TASK on r2SCAN geometries predicts that Cl-substituted cubic ZnS (F-43m) ([Cl] = 8.0×10²⁰ cm⁻³, 3.12% of S sites) (periodic neutral impurities, r2SCAN lattice of the undoped host, spin-orbit coupling neglected) (remark: not checked against measurements) has a dopant scattering potential for electrons (rms matrix element times cell volume, between states 0.58 Å⁻¹ apart and 1.17 eV from the band edge) of 36 eV Å³.